Simulation summary

- Au2CuSn4 (space group R-3m): AM05 ΔE_f -0.14 eV/atom
- Pb₈S₅SeTe₂ (space group P2/m, No. 10), ε_[001] = +4.5%, uniaxial: r2SCAN meta-GGA strain energy E_s 9.309 meV/atom, uniaxial tensile stress (negative in compression) 2.385 GPa
- Sr₂BaNbO₆ (space group C2/m, No. 12): r2SCAN meta-GGA mean density of states in a window of roughly ±0.2 eV centred on E_F 0.969 states/eV per atom
- V₂WNb₂ (space group R-3m, No. 166): r2SCAN meta-GGA V/N 15.6 Å³/atom
- LiZrPdTl (space group P-43m): HSE06 hybrid DFT theoretical E_g 0.00 eV
- Ta₄V₆GeSi (space group P-3m1, No. 164): PET-OMAD-S (machine-learned potential) incompressibility 189 GPa
- RuO4 (space group C2/c), +1.5% uniaxial strain along [100]: MACE-MPA-0+D3(BJ) (machine-learned potential) strain energy E_s 0.375 meV/atom, uniaxial tensile stress (negative in compression) 0.494 GPa
- Nb2Mo5 (space group I4/mmm), -1.6% uniaxial strain along [110]: HSE06 hybrid DFT mean density of states in a window of roughly ±0.2 eV centred on E_F 0.395 states/eV per atom